Simulation summary

compound, space group, theory, shear elastic modulus [GPa], modulus of elasticity in tension [GPa]
WRh3, P63/mmc, r2SCAN, 148, 383